Within r²SCAN, an extra In atom in organosilicate glass (SiCOH) with one methyl group to three Si (charge +1, mean over cells' lowest sites) (remark: this method missed its lab check; the glass is a bond-switching model) is found to have a nearest-neighbour distance from In of 2.61 Å.
an added In atom in a-SiN:H (H content 20 at.%) (q = +3, average of the lowest-energy sites of the cells) was studied in r²SCAN (remark: this method missed its lab check; the glass is a bond-switching model; the guest binds to a flaw of the glass in some cells), where its nearest-neighbour distance from In equals 2.12 Å.
Within r²SCAN, one extra In atom in porous carbon-doped silicon oxide (SiCOH) with two methyl groups for each three Si (q = +1, average of the lowest-energy sites of the cells) (remark: this method missed its lab check; the glass is a bond-switching model) is found to have a nearest-neighbour distance from In of 2.65 Å.
interstitial In in amorphous SiO<sub>2</sub> (q = +3, average of the lowest-energy sites of the cells) was studied in r²SCAN (remark: this method missed its lab check; a learned potential made the glass), where its nearest-neighbour distance from In equals 1.99 Å.
Within r²SCAN, In_Si at the 60° perfect dislocation in Si (silicon) [#227] (Burgers vector 1/2⟨110⟩, line along ⟨110⟩, glide plane (111), core structure: glide set, with a 5/7 ring and its core atoms paired along the line, one defect per 15.4 Å of line) is found to have a d<sub>NN</sub>(In), bulk, q = -1 of 2.51 Å and a Lowdin charge of In, bulk defect in charge state -1 of -0.07 e.
In solute substituting for W at the edge dislocation with Burgers vector 1/2⟨111⟩ in W (tungsten) [#229] (b = 1/2⟨111⟩, line direction ⟨112⟩, slip plane (110), defect spacing of 7.7 Å along the line) was studied in PBEsol, where its nearest-neighbor distance of In at the dislocation core equals 2.77 Å, its q_Löwdin(In) at the dislocation core equals -0.77 e, its distance from the dislocation core center to the most stable site equals 1.8 Å and its excess Voronoi volume of the lowest-energy site, evaluated in the undecorated dislocation core equals 16.7 %.
In on Ga's site at the threading edge (a-type) dislocation in GaN [P63mc] (Burgers vector 1/3⟨11-20⟩, line along [0001], glide plane (1-100), core structure: 5/7 ring, one defect per 10.4 Å of line) was studied in r²SCAN, where its In nearest-neighbour distance at the dislocation core (q = 0) equals 2.16 Å, its q_Löwdin(In) at the dislocation core, defect charge q = 0 equals 0.99 e, its distance r from the core center, most stable site, charge state 0 equals 3.7 Å and its excess Voronoi volume, in the undecorated dislocation core, of the lowest-energy site for defect charge 0 equals 14.3 %.